DFT results

Calculations on the N_O defect (site 2 of 3) in La2LiMoO6 (P21/c) (site fraction 1/24) with r²SCAN+rVV10 yield a net spin moment of the cell of 3 μB and a largest spin moment on one atom of 0.542 μB.
Calculations on a (10-10)-oriented AuCu2Mg3Y3 surface (P-62m) (12.8 Å slab) with v2-sregTM yield a work function of 3.21 eV.
With rev-vdW-DF2, we obtain for a sheet of SnGeS2Se2 (Cm) (1 layer) a calculated band gap of 0.36 eV.
Calculations on a (010)-oriented IrV5 surface (Cmmm) (6.2 Å slab) with r2SCAN yield a mean distance to the nearest neighbour of 2.532 Å, a distance between the film's outermost nuclei of 4.198 Å and a shortest distance between two atoms of 2.498 Å.
With PBEsol, we obtain for a (100)-oriented FeIr3Ru surface (C2/m) (9.7 Å slab) a mean distance to the nearest neighbour of 2.549 Å, a distance between the film's outermost nuclei of 8.789 Å and a shortest distance between two atoms of 2.517 Å.
Calculations on HfInSc2 (P4/mmm) with r2SCAN yield a volume of 22.8 Å³/atom.
With PBEsol, we obtain for the neutral Ca_i defect in Ca3In8Mg3 (C2/m) (28 atoms per supercell, pure elements as reference) a formation energy of 1.43 eV.
Calculations on Al3GaLi2Sc4 (Amm2) with GAM (remark: doubtful: it relaxed to a cell whose proportions differ from the given one's by over 8%) yield a density of states within about 0.4 eV of the Fermi level of 0.768 states/eV per atom and an energy of mixing from Sc2LiGa2 and Sc2LiAl2 in the P4/mbm structure of 2.226 meV/atom.